Relaxed structures from a DFT study of W on Si's site near the interface of pseudomorphic Si0.75Ge0.25 on Si(001)

They can include metastable forms and reference structures, such as a clean host or a free molecule. Learned potentials proposed many of the starting structures, and made any amorphous part.

A periodic cell (Ge30Si209W, charge -1, net moment 1 μB), relaxed in r2SCAN:
240
Lattice="12.174 0 0 0 12.174 0 0 0 32.9198" pbc="T T T"
Si 7.923 0.603 0.697
Si 11.571 1.856 0.702
Si 3.045 3.034 0.718
Si 6.688 4.29 0.699
Ge 10.352 5.479 0.724
Si 1.836 6.687 0.716
Si 5.478 7.927 0.714
Ge 9.129 9.138 0.723
Ge 0.637 10.311 0.698
Si 4.28 11.565 0.723
Ge 0.028 0.029 2.099
Si 3.674 1.218 2.088
Ge 7.323 2.449 2.096
Si 10.982 3.639 2.117
Si 2.42 4.855 2.072
Si 6.12 6.114 2.068
Si 9.765 7.316 2.133
Si 1.244 8.485 2.119
Si 4.873 9.74 2.101
Si 8.488 10.985 2.1
Si 1.883 0.612 3.478
Si 5.482 1.803 3.474
Si 9.178 3.038 3.492
Si 0.618 4.282 3.474
Ge 4.264 5.503 3.451
Si 7.928 6.718 3.456
Si 11.597 7.903 3.493
Si 3.055 9.14 3.481
Si 6.691 10.355 3.478
Ge 10.324 11.573 3.512
Si 7.326 8.525 4.819
Si 2.485 10.979 4.844
Si 6.104 0.007 4.851
Si 9.745 1.253 4.908
Ge 1.239 2.441 4.878
Ge 4.889 3.635 4.891
Ge 8.553 4.888 4.875
Si 0.026 6.087 4.874
Si 3.634 7.326 4.858
Si 10.994 9.719 4.853
Si 7.909 0.643 6.228
Si 1.846 6.692 6.245
Ge 5.504 7.895 6.223
Ge 9.17 9.081 6.244
Si 4.28 11.623 6.221
Si 11.57 1.836 6.282
Si 3.052 3.063 6.303
Si 6.725 4.264 6.283
Si 10.407 5.476 6.274
Ge 0.642 10.376 6.251
Si 3.688 1.242 7.639
Si 7.334 2.441 7.623
Si 6.105 6.068 7.649
Si 1.236 8.506 7.611
Ge 4.899 9.793 7.622
Ge 8.557 10.99 7.635
Si 0.028 0.046 7.668
Si 11.008 3.663 7.652
Si 2.465 4.893 7.651
Si 9.772 7.248 7.672
Si 1.871 0.647 9.018
Si 5.516 1.864 8.995
Si 9.174 3.016 8.98
Si 0.649 4.304 9.039
Si 4.287 5.48 9.022
Si 7.932 6.654 9.004
Ge 3.027 9.151 9.032
Si 6.729 10.355 9.021
Si 10.399 11.588 9.041
Ge 11.622 7.895 9.071
Si 8.57 4.823 10.336
Ge 6.123 0.03 10.387
Si 9.76 1.226 10.391
Si 1.247 2.471 10.385
Si 4.909 3.67 10.369
Ge 7.316 8.503 10.408
Si 10.963 9.769 10.419
Si 2.396 11.001 10.399
Si 0.129 6.078 10.505
Ge 3.659 7.283 10.453
Si 3.073 3.052 11.72
Si 6.774 4.327 11.735
Si 7.955 0.64 11.784
Ge 11.6 1.835 11.795
Ge 10.36 5.524 11.763
Si 5.509 7.832 11.825
Si 9.144 9.166 11.787
Si 0.599 10.381 11.771
Ge 4.236 11.596 11.793
Si 1.927 6.654 11.979
Si 7.402 2.476 13.14
Si 1.208 8.57 13.117
Si 3.635 1.264 13.184
Ge 11.086 3.734 13.229
W 4.763 3.773 13.244
Si 6.012 5.999 13.177
Si 9.666 7.336 13.153
Ge 4.85 9.687 13.18
Si 8.525 10.98 13.155
Si 0.024 12.159 13.182
Si 2.9 5.326 13.794
Si 1.837 0.609 14.541
Si 7.845 6.666 14.494
Ge 11.531 7.945 14.513
Si 6.723 10.305 14.527
Si 10.35 11.566 14.52
Ge 5.598 1.718 14.588
Si 9.167 3.116 14.553
Si 0.817 4.38 14.579
Si 2.971 9.111 14.554
Si 3.46 7.091 15.652
Si 4.8 3.73 15.76
Ge 9.717 1.23 15.907
Ge 1.215 2.453 15.923
Si 8.475 4.893 15.906
Si 7.261 8.464 15.887
Si 10.905 9.765 15.919
Si 2.4 10.948 15.899
Ge 12.114 6.081 15.973
Si 6.101 12.045 15.966
Si 5.336 7.786 17.089
Si 3.095 3.055 17.245
Si 6.614 4.247 17.189
Si 7.882 0.592 17.305
Si 11.549 1.835 17.309
Si 10.258 5.468 17.309
Si 1.813 6.713 17.287
Si 9.076 9.112 17.263
Si 0.573 10.354 17.271
Si 4.213 11.533 17.276
Si 4.815 9.637 18.544
Si 3.648 1.219 18.621
Si 7.252 2.449 18.602
Si 2.421 4.862 18.617
Si 6.035 6.071 18.568
Si 9.696 7.308 18.648
Si 1.19 8.528 18.637
Si 8.492 10.929 18.642
Si 12.151 12.171 18.645
Si 10.917 3.653 18.654
Si 6.635 10.295 19.945
Si 1.816 0.609 19.985
Si 5.459 1.815 19.992
Si 9.082 3.033 19.985
Si 0.593 4.26 19.985
Si 4.24 5.469 19.978
Si 7.85 6.692 19.966
Si 11.537 7.907 19.993
Si 3.021 9.121 19.985
Si 10.321 11.551 19.998
Si 9.705 1.208 21.349
Si 1.196 2.432 21.348
Si 4.848 3.646 21.348
Si 8.481 4.869 21.336
Si 3.63 7.293 21.346
Si 7.267 8.508 21.346
Si 2.425 10.954 21.346
Si 6.059 12.139 21.324
Si 12.154 6.082 21.351
Si 10.934 9.729 21.359
Si 7.883 0.581 22.702
Si 11.54 1.82 22.706
Si 3.022 3.04 22.711
Si 6.672 4.252 22.713
Si 10.318 5.472 22.699
Si 1.807 6.691 22.714
Si 5.45 7.905 22.716
Si 9.101 9.119 22.708
Si 0.595 10.342 22.709
Si 4.244 11.56 22.712
Si 3.637 1.215 24.073
Si 7.284 2.418 24.065
Si 10.935 3.648 24.068
Si 2.417 4.866 24.076
Si 6.069 6.08 24.077
Si 9.72 7.295 24.07
Si 1.203 8.519 24.076
Si 4.853 9.735 24.077
Si 8.504 10.945 24.077
Si 12.158 12.17 24.071
Si 1.811 0.607 25.435
Si 5.463 1.82 25.437
Si 9.113 3.03 25.43
Si 0.589 4.258 25.434
Si 4.245 5.473 25.439
Si 7.899 6.687 25.438
Si 11.548 7.908 25.434
Si 3.029 9.129 25.44
Si 6.68 10.34 25.441
Si 10.334 11.559 25.436
Si 9.73 1.213 26.802
Si 1.207 2.435 26.8
Si 4.86 3.648 26.801
Si 8.509 4.858 26.798
Si 12.162 6.085 26.801
Si 3.642 7.303 26.799
Si 7.297 8.515 26.802
Si 10.948 9.735 26.8
Si 2.425 10.958 26.801
Si 6.075 12.17 26.802
Si 7.903 0.605 28.164
Si 11.559 1.826 28.166
Si 3.037 3.043 28.164
Si 6.685 4.254 28.166
Si 10.336 5.47 28.162
Si 1.818 6.696 28.163
Si 5.472 7.907 28.16
Si 9.124 9.129 28.165
Si 0.603 10.346 28.163
Si 4.251 11.565 28.167
Si 0.003 0 29.527
Si 3.65 1.221 29.533
Si 7.298 2.43 29.532
Si 10.954 3.652 29.535
Si 2.434 4.872 29.526
Si 6.078 6.083 29.527
Si 9.732 7.298 29.523
Si 1.219 8.524 29.527
Si 4.871 9.735 29.521
Si 8.52 10.958 29.53
Si 1.828 0.609 30.896
Si 5.475 1.827 30.904
Si 9.125 3.04 30.895
Si 0.615 4.264 30.892
Si 4.256 5.479 30.899
Si 7.903 6.696 30.886
Si 11.563 7.907 30.879
Si 3.054 9.125 30.89
Si 6.692 10.349 30.89
Si 10.351 11.573 30.888
Si 8.502 4.869 32.245
Si 7.282 8.518 32.248
Si 10.959 9.736 32.226
Si 2.48 10.961 32.246
Si 9.748 1.22 32.265
Si 1.224 2.439 32.26
Si 4.863 3.656 32.269
Si 0.024 6.099 32.25
Si 3.656 7.306 32.271
Si 6.094 12.172 32.263

A periodic cell (Ge30Si209W, charge -2), relaxed in r2SCAN:
240
Lattice="12.174 0 0 0 12.174 0 0 0 32.9198" pbc="T T T"
Si 7.914 0.601 0.69
Si 11.563 1.855 0.698
Si 3.038 3.033 0.715
Si 6.679 4.287 0.695
Ge 10.342 5.473 0.717
Si 1.829 6.686 0.713
Si 5.468 7.926 0.709
Ge 9.12 9.134 0.718
Ge 0.627 10.312 0.697
Si 4.271 11.565 0.718
Ge 0.014 0.028 2.096
Si 3.663 1.214 2.085
Ge 7.309 2.442 2.09
Si 10.967 3.631 2.114
Si 2.408 4.85 2.068
Si 6.103 6.109 2.062
Si 9.746 7.304 2.124
Si 1.229 8.48 2.114
Si 4.858 9.737 2.093
Si 8.473 10.979 2.092
Ge 4.251 5.491 3.45
Si 7.908 6.705 3.449
Si 1.872 0.602 3.474
Si 5.471 1.792 3.473
Si 9.161 3.026 3.487
Si 0.606 4.268 3.468
Si 11.578 7.885 3.478
Si 3.041 9.131 3.474
Si 6.675 10.346 3.469
Ge 10.307 11.565 3.504
Si 7.298 8.512 4.806
Si 10.971 9.699 4.829
Si 2.471 10.966 4.838
Si 6.091 12.166 4.848
Si 9.718 1.238 4.906
Ge 1.222 2.425 4.875
Ge 4.872 3.619 4.89
Ge 8.526 4.872 4.867
Si 0.006 6.071 4.864
Si 3.615 7.315 4.85
Si 7.887 0.627 6.241
Si 1.827 6.669 6.234
Ge 5.481 7.876 6.22
Ge 9.141 9.076 6.217
Ge 0.619 10.341 6.224
Si 4.269 11.604 6.218
Si 11.546 1.808 6.269
Si 3.037 3.039 6.303
Si 6.705 4.241 6.286
Si 10.382 5.457 6.258
Si 3.667 1.214 7.641
Si 7.294 2.42 7.646
Si 10.971 3.635 7.628
Si 2.438 4.87 7.641
Si 6.077 6.045 7.646
Si 9.734 7.244 7.632
Si 1.215 8.48 7.598
Ge 4.883 9.774 7.624
Ge 8.54 10.964 7.642
Si 12.171 12.171 7.636
Si 1.834 0.58 8.974
Si 5.473 1.841 9.033
Si 9.151 2.991 8.98
Si 0.612 4.258 9.003
Si 4.262 5.445 9.023
Si 7.91 6.649 8.977
Ge 11.572 7.886 9.026
Ge 3.009 9.12 9.024
Si 6.712 10.333 9.033
Si 10.391 11.555 9.043
Si 1.237 2.406 10.309
Si 8.524 4.818 10.304
Ge 6.11 0 10.409
Si 9.746 1.194 10.383
Si 4.859 3.654 10.4
Si 0.05 6.052 10.419
Ge 3.662 7.258 10.441
Ge 7.306 8.476 10.41
Si 10.973 9.738 10.433
Si 2.38 10.963 10.39
Si 2.947 3.036 11.74
Si 6.768 4.311 11.725
Ge 10.319 5.497 11.74
Si 7.948 0.639 11.794
Ge 11.603 1.792 11.764
Si 1.846 6.595 11.839
Si 5.515 7.789 11.842
Si 9.14 9.149 11.789
Si 0.631 10.307 11.806
Ge 4.206 11.562 11.799
Si 7.361 2.49 13.125
Si 1.278 8.464 13.144
Si 3.564 1.245 13.155
Ge 10.982 3.669 13.191
Si 2.568 4.818 13.212
Si 6.031 5.959 13.216
Si 9.68 7.324 13.152
Ge 4.864 9.65 13.187
Si 8.525 10.972 13.15
Si 0.023 12.117 13.176
W 4.843 3.731 13.296
Si 1.842 0.525 14.546
Ge 5.509 1.758 14.548
Si 9.097 3.111 14.544
Si 0.708 4.245 14.499
Si 7.859 6.689 14.504
Ge 11.561 7.913 14.508
Si 6.721 10.337 14.533
Si 10.35 11.555 14.516
Si 3.092 8.875 14.604
Si 4.603 4.478 15.669
Ge 9.723 1.243 15.894
Ge 1.248 2.411 15.92
Si 8.49 4.92 15.914
Ge 0.04 6.044 15.937
Si 7.3 8.511 15.909
Si 10.947 9.758 15.911
Si 2.465 10.825 15.877
Si 6.091 12.117 15.946
Si 3.771 6.952 15.972
Si 3.122 3.226 17.171
Si 6.555 4.391 17.153
Si 7.878 0.643 17.294
Si 11.56 1.848 17.301
Si 10.317 5.487 17.283
Si 1.869 6.708 17.332
Si 5.468 7.928 17.288
Si 9.12 9.147 17.268
Si 0.61 10.356 17.263
Si 4.222 11.577 17.266
Si 3.663 1.328 18.537
Si 7.216 2.535 18.545
Si 0.003 0.015 18.627
Si 10.931 3.673 18.646
Si 9.736 7.326 18.639
Si 1.214 8.545 18.64
Si 4.862 9.766 18.633
Si 8.511 10.979 18.634
Si 2.403 4.877 18.682
Si 6.108 6.135 18.665
Si 1.846 0.673 19.939
Si 9.066 3.076 19.948
Si 5.461 1.863 19.963
Si 0.577 4.279 20.021
Si 4.257 5.509 19.999
Si 7.921 6.73 20.021
Si 11.562 7.935 19.997
Si 3.039 9.162 19.998
Si 6.688 10.37 19.996
Si 10.344 11.585 19.987
Si 6.079 0.037 21.335
Si 9.707 1.251 21.324
Si 4.859 3.677 21.35
Si 2.439 11.013 21.326
Si 1.203 2.45 21.354
Si 8.515 4.888 21.358
Si 12.159 6.113 21.37
Si 3.645 7.332 21.36
Si 7.3 8.553 21.369
Si 10.948 9.764 21.356
Si 7.902 0.632 22.707
Si 11.54 1.846 22.7
Si 3.032 3.067 22.712
Si 6.686 4.279 22.716
Si 10.337 5.496 22.726
Si 1.818 6.723 22.721
Si 5.47 7.939 22.722
Si 9.126 9.159 22.727
Si 0.61 10.387 22.697
Si 4.257 11.599 22.704
Si 12.157 0.024 24.069
Si 3.644 1.243 24.075
Si 7.299 2.454 24.077
Si 10.952 3.668 24.078
Si 2.426 4.891 24.078
Si 6.079 6.107 24.079
Si 9.728 7.325 24.081
Si 1.211 8.557 24.069
Si 4.861 9.77 24.073
Si 8.513 10.985 24.08
Si 1.814 0.631 25.432
Si 5.472 1.843 25.438
Si 9.125 3.058 25.44
Si 0.604 4.278 25.44
Si 4.254 5.495 25.439
Si 7.905 6.712 25.443
Si 11.56 7.936 25.434
Si 3.037 9.156 25.435
Si 6.687 10.369 25.439
Si 10.34 11.586 25.442
Si 6.077 0.017 26.803
Si 9.735 1.235 26.808
Si 1.213 2.453 26.804
Si 4.864 3.668 26.8
Si 8.515 4.882 26.803
Si 12.168 6.107 26.799
Si 3.645 7.325 26.795
Si 7.297 8.539 26.801
Si 10.949 9.757 26.803
Si 2.425 10.979 26.798
Si 7.905 0.621 28.165
Si 11.563 1.843 28.17
Si 3.042 3.057 28.165
Si 6.689 4.27 28.166
Si 10.342 5.489 28.163
Si 1.823 6.712 28.161
Si 5.472 7.924 28.158
Si 9.124 9.145 28.165
Si 0.604 10.363 28.163
Si 4.251 11.581 28.165
Si 0 0.013 29.527
Si 3.647 1.233 29.532
Si 7.295 2.442 29.531
Si 10.953 3.666 29.535
Si 2.433 4.885 29.523
Si 6.074 6.096 29.524
Si 9.729 7.312 29.523
Si 1.216 8.536 29.525
Si 4.865 9.748 29.519
Si 8.516 10.97 29.529
Si 1.825 0.617 30.895
Si 5.472 1.834 30.901
Si 9.122 3.046 30.891
Si 0.614 4.273 30.89
Si 4.253 5.487 30.897
Si 7.9 6.703 30.883
Si 11.561 7.915 30.878
Si 3.049 9.133 30.888
Si 6.688 10.356 30.887
Si 10.348 11.579 30.886
Si 8.492 4.87 32.239
Si 0.016 6.103 32.248
Si 7.273 8.521 32.243
Si 10.95 9.74 32.224
Si 2.47 10.966 32.244
Si 6.085 0.002 32.259
Si 9.741 1.224 32.261
Si 1.218 2.445 32.258
Si 4.855 3.659 32.265
Si 3.646 7.31 32.267

A periodic cell (Ge30Si209W, charge -2), relaxed in r2SCAN:
240
Lattice="12.174 0 0 0 12.174 0 0 0 32.9198" pbc="T T T"
Si 7.913 0.608 0.693
Si 11.562 1.866 0.696
Si 3.035 3.043 0.714
Si 6.677 4.297 0.693
Ge 10.342 5.489 0.718
Si 1.827 6.695 0.713
Si 5.466 7.936 0.711
Ge 9.118 9.146 0.718
Ge 0.625 10.319 0.695
Si 4.262 11.577 0.716
Ge 0.007 0.037 2.092
Si 3.653 1.229 2.087
Ge 7.306 2.455 2.087
Si 10.97 3.65 2.108
Si 2.404 4.863 2.068
Si 6.102 6.12 2.062
Si 9.747 7.323 2.127
Si 1.228 8.492 2.114
Si 4.848 9.753 2.091
Si 8.469 10.989 2.096
Ge 4.243 5.514 3.448
Si 7.905 6.728 3.446
Si 1.855 0.629 3.474
Si 5.463 1.814 3.468
Si 9.162 3.051 3.475
Si 0.602 4.293 3.471
Si 11.578 7.911 3.485
Si 3.033 9.153 3.477
Si 6.659 10.372 3.467
Ge 10.303 11.582 3.506
Si 7.279 8.537 4.797
Si 10.972 9.726 4.842
Si 2.457 10.995 4.833
Si 6.079 0.023 4.85
Si 9.717 1.269 4.892
Ge 1.202 2.451 4.883
Ge 4.863 3.642 4.884
Ge 8.529 4.895 4.859
Si 0.005 6.097 4.87
Si 3.607 7.337 4.853
Si 7.884 0.679 6.221
Si 1.82 6.707 6.246
Ge 5.469 7.905 6.224
Ge 9.119 9.109 6.201
Ge 0.615 10.392 6.243
Si 4.248 11.639 6.214
Si 11.523 1.847 6.285
Si 3.024 3.069 6.295
Si 6.701 4.277 6.268
Si 10.378 5.485 6.259
Si 3.649 1.251 7.64
Si 7.295 2.47 7.632
Si 2.425 4.897 7.641
Si 6.072 6.07 7.64
Si 9.703 7.276 7.609
Si 1.209 8.527 7.61
Ge 4.867 9.812 7.617
Ge 8.54 11.02 7.602
Si 12.163 0.054 7.667
Si 10.943 3.67 7.655
Si 1.823 0.669 9.015
Si 5.47 1.893 8.998
Si 9.106 3.069 9.022
Si 0.605 4.282 9.009
Si 4.262 5.443 9.013
Si 7.901 6.668 8.981
Ge 11.523 7.963 8.991
Ge 3.001 9.18 9.045
Si 6.709 10.417 8.982
Si 10.355 11.607 9.043
Si 12.154 6.112 10.347
Ge 7.322 8.566 10.326
Ge 6.115 0.065 10.382
Si 9.707 1.245 10.393
Si 1.255 2.493 10.393
Si 4.859 3.661 10.418
Si 8.454 4.875 10.39
Ge 3.665 7.268 10.401
Si 10.931 9.791 10.423
Si 2.372 11.031 10.399
Ge 10.309 5.523 11.747
Si 7.922 0.672 11.824
Ge 11.583 1.816 11.758
Si 3.024 3.139 11.806
Si 6.643 4.345 11.805
Si 1.741 6.623 11.762
Si 5.585 7.893 11.788
Si 9.12 9.175 11.796
Si 0.602 10.345 11.77
Ge 4.226 11.632 11.779
Si 7.278 2.52 13.145
Si 1.216 8.514 13.119
Si 3.617 1.312 13.163
Ge 10.962 3.674 13.192
Si 2.514 4.959 13.222
Si 5.963 6.112 13.233
Si 9.664 7.337 13.153
Ge 4.926 9.764 13.172
Si 8.516 10.997 13.165
Si 0.012 12.14 13.162
W 3.661 7.196 13.321
Si 1.84 0.578 14.511
Si 9.078 3.107 14.539
Si 0.684 4.274 14.496
Si 7.843 6.718 14.508
Ge 11.55 7.913 14.508
Si 3.013 9.145 14.524
Si 10.356 11.563 14.518
Ge 5.399 2.072 14.586
Si 6.722 10.414 14.581
Si 3.921 6.503 15.69
Si 6.049 0.097 15.901
Ge 9.714 1.239 15.9
Ge 1.242 2.429 15.92
Si 8.487 4.919 15.917
Ge 0.038 6.047 15.935
Si 7.291 8.531 15.907
Si 10.945 9.754 15.906
Si 2.441 10.935 15.912
Si 4.751 4.044 15.996
Si 1.995 6.598 17.194
Si 5.44 7.757 17.154
Si 7.875 0.601 17.293
Si 11.565 1.817 17.304
Si 3.087 3.051 17.324
Si 6.688 4.277 17.307
Si 10.329 5.454 17.282
Si 9.126 9.117 17.262
Si 0.613 10.314 17.264
Si 4.275 11.535 17.265
Si 4.866 9.632 18.542
Si 3.663 1.187 18.636
Si 7.301 2.434 18.641
Si 9.753 7.293 18.63
Si 1.295 8.445 18.553
Si 8.511 10.935 18.625
Si 0.003 12.145 18.633
Si 10.948 3.64 18.655
Si 2.418 4.837 18.687
Si 6.131 6.095 18.672
Si 11.618 7.884 19.942
Si 6.673 10.29 19.947
Si 1.829 0.591 19.992
Si 5.481 1.807 20
Si 9.126 3.025 20.009
Si 0.595 4.242 20.028
Si 4.277 5.463 20
Si 7.945 6.693 20.023
Si 3.059 9.107 19.963
Si 10.345 11.542 19.986
Si 10.98 9.708 21.326
Si 2.444 10.93 21.337
Si 6.086 12.13 21.327
Si 9.743 1.193 21.357
Si 1.215 2.41 21.365
Si 4.875 3.637 21.362
Si 8.534 4.855 21.372
Si 0 6.082 21.363
Si 3.661 7.292 21.35
Si 7.314 8.515 21.363
Si 7.91 0.577 22.703
Si 11.565 1.804 22.725
Si 3.045 3.03 22.719
Si 6.701 4.246 22.724
Si 10.355 5.47 22.73
Si 1.833 6.689 22.715
Si 5.484 7.902 22.717
Si 9.151 9.12 22.708
Si 0.617 10.331 22.704
Si 4.264 11.547 22.705
Si 3.657 1.201 24.073
Si 7.308 2.41 24.07
Si 10.965 3.638 24.082
Si 2.437 4.86 24.078
Si 6.09 6.076 24.08
Si 9.74 7.296 24.082
Si 1.22 8.512 24.078
Si 4.874 9.728 24.077
Si 8.536 10.941 24.076
Si 0.005 12.153 24.078
Si 1.83 0.6 25.438
Si 5.481 1.813 25.436
Si 9.132 3.029 25.435
Si 0.613 4.254 25.444
Si 4.262 5.471 25.439
Si 7.914 6.688 25.443
Si 11.567 7.907 25.441
Si 3.046 9.126 25.439
Si 6.703 10.337 25.436
Si 10.353 11.557 25.444
Si 9.744 1.212 26.807
Si 1.223 2.428 26.804
Si 4.872 3.642 26.797
Si 8.521 4.857 26.8
Si -0.001 6.082 26.805
Si 3.652 7.299 26.799
Si 7.306 8.515 26.804
Si 10.959 9.732 26.807
Si 2.438 10.953 26.802
Si 6.091 12.164 26.8
Si 7.912 0.606 28.165
Si 11.569 1.828 28.168
Si 3.048 3.042 28.165
Si 6.693 4.255 28.164
Si 10.344 5.471 28.164
Si 1.827 6.697 28.164
Si 5.478 7.909 28.16
Si 9.13 9.13 28.169
Si 0.612 10.348 28.165
Si 4.263 11.564 28.165
Si 0.005 0.002 29.526
Si 3.655 1.219 29.531
Si 7.3 2.431 29.53
Si 10.957 3.653 29.535
Si 2.437 4.872 29.524
Si 6.079 6.082 29.524
Si 9.732 7.298 29.523
Si 1.221 8.525 29.527
Si 4.872 9.735 29.522
Si 8.522 10.959 29.531
Si 1.827 0.615 30.892
Si 5.475 1.831 30.902
Si 9.124 3.044 30.892
Si 0.615 4.27 30.891
Si 4.255 5.484 30.897
Si 7.901 6.699 30.884
Si 11.562 7.913 30.876
Si 3.052 9.13 30.89
Si 6.69 10.353 30.889
Si 10.351 11.578 30.887
Si 8.494 4.872 32.241
Si 0.018 6.106 32.247
Si 7.273 8.52 32.245
Si 10.951 9.741 32.223
Si 2.469 10.967 32.241
Si 6.085 0.002 32.262
Si 9.741 1.225 32.262
Si 1.219 2.444 32.256
Si 4.855 3.659 32.264
Si 3.649 7.309 32.268
